DFT results

| compound | space group | case | functional | remark | bulk modulus B_0 [GPa] |
|---|---|---|---|---|---|
| V2TiMoS8 | Pmm2 | - | r2SCAN+D3(BJ) | - | 53 |
| tetragonal CrFe5Tl2 | I4/mmm, #139 | - | PET-OMat-S (machine-learned potential) | - | 92 |
| Zr2RuGe2 | P4/mbm | - | PET-OMat-S (machine-learned potential) | - | 151 |
| cubic TiCoPtAl | F-43m, #216 | - | PET-OMat-S (machine-learned potential) | - | 172 |
| rhombohedral BaSr2Sc4O9 | R-3m, #166 | - | MACE-MPA-0 (machine-learned potential) | - | 120 |
| chalcopyrite silver aluminium diselenide | - | - | DFT (PBEsol) | - | 62 |
| In3Al2P2As3 | Imm2 | - | PET-MAD-S 1.6+D3(BJ) (machine-learned potential) | - | 66 |
| cubic MnRhCoAl | F-43m, #216 | - | SevenNet-0 (machine-learned potential) | - | 205 |
| hexagonal Sr2NiPd | P63/mmc, #194 | - | MACE-MPA-0 (machine-learned potential) | - | 28 |
| tetragonal Cs2MgSnTe4 | I-42m, #121 | - | DFT (PBEsol) | - | 17 |
| orthorhombic La2GaTe | Cmcm, #63 | - | DFT (PBEsol) | - | 56 |
| rhombohedral Y2Ru3Li | R-3m, #166 | - | PET-OMat-S (machine-learned potential) | - | 116 |
| monoclinic ordered SrMg0.5Hg1.5 | Cm, #8 | - | r2SCAN meta-GGA | - | 36 |
| orthorhombic Y3Co3Ge | Cmcm, #63 | - | DFT (PBEsol) | - | 103 |
| tetragonal YCo2As2 | I4/mmm, #139 | - | DFT-LDA | - | 147 |
| orthorhombic thallium(III) oxychloride (TlOCl) | Pmmn, #59 | - | rev-vdW-DF2 | - | 29 |
| trigonal SrMgCu2As2 | P-3m1, #164 | - | PET-MAD-S 1.6 (machine-learned potential) | - | 60 |
| MgAg5 | C2/m | - | DFT (PBEsol) | - | 104 |
| rhombohedral Y3Sc3Ga2N8 | R3m, #160 | - | PET-OMat-S (machine-learned potential) | - | 175 |
| Hg5SeTe4 | I-4m2 | - | Stillinger-Weber (force field) | - | 44 |
| Sn3Se4 | C2/m | - | MACE-MPA-0 (machine-learned potential) | - | 31 |
| monoclinic Sn2CdO2I2 | C2/m, #12 | lattice parameters set to Pb2CdO2I2 values | rVV10 | - | 25 |
| hexagonal Hf3Zr3RuSb2 | P-62m, #189 | - | PET-MAD-S 1.6 (machine-learned potential) | - | 112 |
| tetragonal TiZnBi | I4/mmm, #139 | - | PET-MAD-S 1.6 (machine-learned potential) | - | 77 |
| HfSTe | F-43m | - | DFT (PBEsol) | - | 39 |
| α-cadmium indium selenide | - | lattice parameters set to MgIn2Se4 values | DFT (PBEsol) | - | 35 |
| triclinic MgP4O8 | P-1, #2 | - | MACE-MPA-0 (machine-learned potential) | - | 26 |
| Cd3HgSe4 | Pmm2 | - | Stillinger-Weber (force field) | - | 53 |
| tetragonal Co2WGe3 | P-4m2, #115 | lattice parameters set to Co2WSi3 values | r2SCAN meta-GGA | - | 269 |
| Pd2AsTe3 | P-3m1 | - | r2SCAN meta-GGA | - | 50 |
| tetragonal Cs2RbVOF5 | I4mm, #107 | - | PET-OMat-S (machine-learned potential) | - | 31 |
| Hf2Zr4FeSn2 | Amm2 | - | MACE-MPA-0 (machine-learned potential) | doubtful: it relaxed to a cell whose proportions differ from the given one's by over 8% | 106 |